Bi3Se2S2 in C2/m was studied in r2SCAN+rVV10, where its Bi–S nearest-neighbor distance equals 2.78 angstrom and its Bi–Se nearest-neighbor distance equals 2.94 angstrom. AlPd2Y5 in I4/mcm was studied in DFT (r2SCAN), where its shortest Pd–Pd distance equals 2.91 angstrom, its Y–Pd nearest-neighbor distance equals 2.98 angstrom and its Y–Al nearest-neighbor distance equals 3.26 angstrom. Within DFT (r2SCAN), GaCuTiGe in P4/nmm is found to have a Cu–Ge nearest-neighbor distance of 2.52 angstrom, a shortest Ga–Ga distance of 2.61 angstrom and a Ti–Ge nearest-neighbor distance of 2.65 angstrom. ZnK2Rb2Sb2 in R-3m was studied in r2SCAN+rVV10, where its Zn–Sb nearest-neighbor distance equals 2.47 angstrom, its K–Sb nearest-neighbor distance equals 3.48 angstrom and its Rb–Sb nearest-neighbor distance equals 3.73 angstrom. Mo2NpLi2O10 in P-1 was studied in DFT (r2SCAN), where its Mo–O nearest-neighbor distance equals 1.75 angstrom, its Np–O nearest-neighbor distance equals 1.78 angstrom and its Li–O nearest-neighbor distance equals 2.00 angstrom. NpNa2Cs2S4 in C2/m was studied in r2SCAN+rVV10, where its Na–S nearest-neighbor distance equals 2.63 angstrom, its Np–S nearest-neighbor distance equals 2.72 angstrom and its Cs–S nearest-neighbor distance equals 3.47 angstrom. AlPd3 in I4/mcm was studied in DFT (r2SCAN), where its Pd–Al nearest-neighbor distance equals 2.51 angstrom. Ga3Zn3CuPd2 in P-62m was studied in DFT (r2SCAN), where its Cu–Zn nearest-neighbor distance equals 2.49 angstrom, its Pd–Zn nearest-neighbor distance equals 2.60 angstrom and its Cu–Ga nearest-neighbor distance equals 2.64 angstrom. Cr2BiAgO8 in I-4 was studied in DFT (r2SCAN), where its Cr–O nearest-neighbor distance equals 1.65 angstrom, its Bi–O nearest-neighbor distance equals 2.45 angstrom and its Ag–O nearest-neighbor distance equals 2.49 angstrom. Within r2SCAN+rVV10, Sb2TeS2 in R-3m is found to have a Sb–S nearest-neighbor distance of 2.69 angstrom and a Sb–Te nearest-neighbor distance of 3.13 angstrom. Within r2SCAN+rVV10, GdPoI in Pmmn is found to have a Gd–I nearest-neighbor distance of 3.06 angstrom and a Gd–Po nearest-neighbor distance of 3.15 angstrom. Within DFT (r2SCAN), In5MnLa in P4/mmm is found to have a Mn–In nearest-neighbor distance of 2.83 angstrom, a shortest In–In distance of 2.99 angstrom and a La–In nearest-neighbor distance of 3.35 angstrom. Within DFT (r2SCAN), SnCe2S5 in Pbam is found to have a Sn–S nearest-neighbor distance of 2.57 angstrom and a Ce–S nearest-neighbor distance of 2.81 angstrom. RhLi5O4 in P2/m was studied in DFT (r2SCAN), where its Li–O nearest-neighbor distance equals 1.84 angstrom and its Rh–O nearest-neighbor distance equals 2.10 angstrom. Rb2MnGeI6 in P1 was studied in r2SCAN+U+rVV10, where its Mn–I nearest-neighbor distance equals 2.67 angstrom, its Ge–I nearest-neighbor distance equals 2.70 angstrom and its Rb–I nearest-neighbor distance equals 3.55 angstrom. Within r2SCAN+rVV10, USbS4 in C2/m is found to have a U–S nearest-neighbor distance of 2.58 angstrom and a Sb–S nearest-neighbor distance of 2.73 angstrom.